Within r2SCAN, Si₃N₄ (silicon nitride) [P6₃/m, #176] (structure type β-Si₃N₄, shear loading on (101̄0) parallel to [1̄21̄0], other σij = 0) (remark: not checked against measurements; the crystal gives way abruptly) is found to have an engineering shear strain at the peak stress of 26.7 %.
Within HSE06 ΔSCF, a Ga atom (bonded to 3 O at 1.84 to 1.94 Å and 1 N at 1.86 Å; bonded to the added N; 0.2 Å into the amorphous HfO2 from the interface) at an O vacancy with 2 N in place of 2 O beside it (charge +2; 0.8 Å into the amorphous InGaZn4O7 from the interface) in a stack of amorphous HfO2 on amorphous InGaZn4O7 (remark: atoms' shifts narrowly missed their lab check; one small model of the interface; includes a wider rearrangement of the stack; atoms move off their sites; includes this model's interface dipole) is found to have a core-level Ga 2p binding-energy shift (relative to the mean line inside the amorphous InGaZn4O7 without the defect) of -0.14 eV.